Calculated properties

Se-doped β-Ga2O3 (C2/m, 4.17% of Ga sites substituted, 1.6×10²¹ cm⁻³) (periodic array of neutral dopants, site beside 4 O, at the undoped r2SCAN lattice, lowest competing form, site symmetry 1) was studied in DFT (r2SCAN) (remark: not checked against measurements), where its energy relative to the preferred form with site symmetry m equals 0.04 eV, its mean nearest-neighbor distance of Se equals 2.011 Å, its shortest nearest-neighbor distance of Se equals 1.794 Å, its longest nearest-neighbor distance of Se equals 2.331 Å and its displacement of Se from the lattice site equals 0.46 Å.
Within DFT (r2SCAN), Pmc21 MgZnO2 doped with 2.6×10^21 cm^-3 Zr on Mg sites (12.5% substitution) (ordered alloy, periodic array of neutral dopants, at the undoped r2SCAN lattice, a competing form, site symmetry m) (remark: not checked against measurements) is found to have an energy relative to the preferred form with site symmetry m of 0.27 eV, a mean nearest-neighbor distance of Zr of 1.984 Å, a shortest nearest-neighbor distance of Zr of 1.982 Å, a longest nearest-neighbor distance of Zr of 1.987 Å and a displacement of Zr from the lattice site of 0.14 Å.
Within DFT (r2SCAN), heavily C-doped InAlP2 (P-4m2) with 3.12% substitution on the In sublattice (3.4×10²⁰ cm⁻³) (ordered alloy, periodic array of neutral dopants, at the undoped r2SCAN lattice, a competing form, site symmetry -42m) (remark: not checked against measurements) is found to have an energy relative to the preferred form with site symmetry m of 0.21 eV, a mean nearest-neighbor distance of C of 2.057 Å, a displacement of C from the lattice site of 0.00 Å and a magnetic moment per dopant of 0.18 μB.
heavily O-doped GaAlAs2 (P-4m2) with 3.12% substitution on the As sublattice (6.8×10²⁰ cm⁻³) (ordered alloy, periodic array of neutral dopants, at the undoped r2SCAN lattice, a competing form, site symmetry mm2) was studied in DFT (r2SCAN) (remark: not checked against measurements), where its energy relative to the preferred form with site symmetry m equals 0.03 eV, its mean nearest-neighbor distance of O equals 2.409 Å, its shortest nearest-neighbor distance of O equals 1.750 Å, its longest nearest-neighbor distance of O equals 3.067 Å, its displacement of O from the lattice site equals 0.79 Å and its magnetic moment per dopant equals 0.93 μB.